Calculated properties

PBEsol run on Al3NPAs (Imm2) finished: heat of formation = -0.6 eV per atom
PBEsol run on Ge2SnSiO8 (P1) finished: lattice constant a = 5.005 angstrom, b-axis lattice constant = 7.345 angstrom, lattice constant c = 10.22 angstrom, calculated density = 3.712 g cm⁻³, avg. NN distance rNN = 1.730 angstrom, average distance d_avg from Si to the 4 nearest atoms = 1.631 angstrom
PET-OMat-S (machine-learned potential) run on KMo3S3 (P63/m), Nb substituting for Mo, 1 in 12 finished: substitution energy = -0.3 eV
LDA run on (11-20)-oriented ordered AlAs0.5P0.5 surface (P3m1), 5.9 Å film finished: surface energy γ = 0.9 J/m^2
r2SCAN+D3(BJ)-ATM run on SnSi4C2Ge3 (Cm), Sb_{Ge} (site 3 of 3), 1 in 9 finished: D(E) averaged from about 0.4 eV below to about 0.4 eV above EF = 0.084 states/eV per atom
PBE run on Mg2AgCuAs2 (magnesium silver copper arsenide) (P-4m2), (0 0 1) slab, 6.6 Å film finished: surface energy γ = 0.5 J/m^2
LDA run on (11-20)-oriented ordered ZnS0.5Se0.5 surface (R3m), 4.0 Å film finished: surface energy γ = 0.6 J/m^2
LDA (VWN) run on BaSrBiSb5 (barium strontium bismuth antimonide) (P4/mmm) (remark: doubtful) finished: D(E) averaged from about 0.4 eV below to about 0.4 eV above EF = 0.600 states/eV per atom
HSE06 run on ordered W0.5Mo0.5O3 (Pm), Ta_{W}, 1 in 4 finished: calculated occupied-unoccupied gap = 1.857 eV, net μ_spin per cell = 1 Bohr magnetons, maximum spin magnetic moment on a single atom = 0.671 Bohr magnetons
PBEsol run on (0 1 0)-oriented Cd3ZnS2Se2 surface (Cm), 4.1 Å film finished: CBM depth below vacuum = 3.7 eV
PBEsol run on Sc2PCl3 (P4/mmm), S_{Cl} (4-fold site), 8.33% S finished: lattice constant a = 5.168 angstrom, lattice constant c = 4.934 angstrom, mean distance between the dopant and its 4 nearest neighbours = 2.500 angstrom, ΔV_atom/V_atom = 0.089 %
MACE-MPA-0 (machine-learned potential) run on Ni-In compound Ni2In3 (P-3m1), (10-10) slab, 11.5 Å film finished: surface energy γ = 1.0 J/m^2